First-principles data

| crystal | space group | case | theory | result | lab value |
|---|---|---|---|---|---|
| Ir3Cu | Pm-3m | (110) surface | r2SCAN | work function 5.0 eV | - |
| Au6 Ca2 Ge3 | P-62m | - | r2SCAN | average volume per atom 21 Å^3/atom | - |
| MgS | F-43m | - | a calculation of effective masses (r²SCAN on HSE06's structure, without spin-orbit coupling) | VB1–VB2 splitting at the VBM 0.00 eV | - |
| rhombohedral lanthanum gallium oxide | - | - | HSE06 | calculated smallest direct gap 5.63 eV; ρ 7.26 g cm⁻³; formation energy with respect to competing phases 17 meV per atom | LaGaO3 (orthorhombic perovskite, Pnma): band gap = 4.4 eV; LaGaO3 (perovskite, Pnma): density = 7.208 g/cm³ (from unit-cell volume) |